Computed values

Crystal	Space group	Case	Method	Remark	Result
NiMoF6	#148	[0001] axis strained uniaxially by +1.2%	hybrid DFT (HSE06)	-	avg. transverse strain εT -0.562 %
SnGe3Se3Te	#6	+1.2% biaxial strain parallel to (001)	rev-vdW-DF2	-	V/N 26.4 A^3/atom
ZrTa3C4	#12	[100] axis strained uniaxially by +0.8%	PET-OMAD-S (machine-learned potential)	-	strain energy Es 0.691 meV/atom; tension-positive uniaxial stress 2.459 GPa
Fe2S2ClI	#25	-	hybrid DFT (HSE06)	-	largest atomic spin magnetic moment 1.157 μB
Na4BaAs2	R-3m	+3% biaxial strain in the (10-10) plane	DFT (r2SCAN)	-	conduction-band effective mass 0.13 m0
PbCdSeTe	P2/m	-	PET-OMat-S (machine-learned potential)	without LO-TO splitting	ω_max(Γ) 126 cm⁻¹
OsO2F4	#169	+1% biaxial strain parallel to (0001)	r²SCAN+D3(BJ)	-	conduction-band effective mass 4.00 m0
CI2Se4	#33	at a pressure of 6 GPa	HSE06+D3	-	longest I–X distance (X = first-shell neighbor) 2.779 Å; volume change -25.46 %
IrNi5CuAg	#71	-	DFT-PBEsol	-	mean density of states in a window of roughly ±0.2 eV centred on EF 1.501 states/eV per atom; spin polarization near the Fermi level -27.02 %; largest atomic spin magnetic moment 0.230 μB
PbTi3O7	#11	[100] axis strained uniaxially by -3%	PET-MAD-S 1.6 (machine-learned potential)	-	V/N 12.0 A^3/atom
PtPd3P	C2/m	+2% biaxial strain in the (001) plane	DFT (r2SCAN)	-	cell parameter a 7.963 Å; b lattice parameter 8.026 Å; cell length c 5.250 Å; ρ 11.68 g/cm³; (001) out-of-plane strain -1.596 %
UPt4B	#191	+1% biaxial strain parallel to (11-20)	PET-OMat-S (machine-learned potential)	-	V/N 16.7 A^3/atom